Computed values

## LiYUS4 (Imma)
r2SCAN+rVV10 results
d_NN(Li–S): 2.54 Å
d_NN(U–S): 2.69 Å
d_NN(Y–S): 2.73 Å

## C28H20Br2HgN8O2 (P-1)
r2SCAN+rVV10 results
d_NN(N–H): 1.02 Å
d_NN(C–H): 1.08 Å
d_NN(C–O): 1.23 Å
d_NN(C–N): 1.32 Å
nearest-neighbour spacing d(C–C): 1.37 Å
d_NN(Hg–N): 2.56 Å

## CsRuS₂ (C2/m)
r2SCAN+rVV10 results
d_NN(Ru–S): 2.25 Å
d_NN(Cs–S): 3.43 Å

## BaCd(SO₄)₂ (C2/m)
r2SCAN results
d_NN(S–O): 1.46 Å
d_NN(Cd–O): 2.24 Å
d_NN(Ba–O): 2.73 Å